Calculated properties

Q: What does DFT-r2SCAN give for O_i in Pd2Te in Pnma?
A: The binding energy of a single interstitial O atom is -0.14 eV, the effective volume of one added oxygen atom is 6.8 Å³ and the net cell magnetic moment change ΔM for one added O atom is 0.00 Bohr magnetons.

Q: What does the study of adsorption in BEEF-vdW (on RPBE's structures) give for the (001) surface of Hf3NiSi3 in C2/m?
A: The BEEF-vdW ensemble uncertainty in the H adsorption energy is 0.09 eV, the σ(E_ads) of CO from the BEEF-vdW ensemble is 0.18 eV and the BEEF-vdW error estimate for the adsorption energy of H relative to that of CO is 0.11 eV.

Q: What does DFT-r2SCAN give for the Cu7Be(110) surface in Fm-3m?
A: The surface energy per unit area is 1.82 J/m2.

Q: What does DFT-r2SCAN give for diaspore-type scandium oxide hydroxide?
A: The Fröhlich αh is 3.90, the Eb of the large hole polaron is 348.2 meV, the effective mass of the large hole polaron is 6.398 m_0, the high-frequency relative permittivity used in polaron modelling is 3.65, the static dielectric constant ε0 in the Fröhlich polaron model is 11.8 and the average LO phonon energy is 84 meV.

Q: What does DFT-r2SCAN give for the (20-3) surface of Y8Sc7CrO24 in P-1?
A: The surface energy per unit area is 1.38 J/m2.

Task: estimate the DFT-r2SCAN result for the NbBe8Sn7As16(112) surface in I-4.
Answer: surface energy per unit area 0.85 J/m2

Task: estimate the DFT-HSE06 result for HgGaSbTe in R3m.
Answer: calculated direct band gap 0.22 eV

Q: What does DFT-HSE06 give for V2SiO7 in Pa-3?
A: The calculated band gap is 3.92 eV.

Task: estimate the the study of doping limits (r2SCAN+rVV10, against HSE06's band edges) result for ScInTe3 in R3m.
Answer: p-type doping limit above the VBM -0.27 eV, upper limit of the Fermi level under n-type doping, measured down from the CBM 0.26 eV and lower of the two doping limits, each measured into the gap from its band edge -0.27 eV

Task: estimate the DFT-r2SCAN result for Mn8Ge in I4/mmm (no spin).
Answer: V/N 10.8 Å³ per atom

Q: What does the study of a defect in DD-RSH-CAM (with r2SCAN's lattice and size correction) give for Ir on Ge's site in In4GeS4 in Pa-3?
A: The DD-RSH-CAM donor transition level below the conduction band minimum is 0.93 eV, the defect acceptor level above the VBM (DD-RSH-CAM) is 1.70 eV and the min(ET − EV, EC − ET) for the deepest defect level in DD-RSH-CAM is 0.93 eV.

Task: estimate the r2SCAN+rVV10 result for CuZn2AlSe4 in I-42m.
Answer: mass per unit volume 5.09 g/cm^3, formation energy with respect to competing phases 0 meV atom⁻¹ and cohesive energy per atom 3.54 eV/atom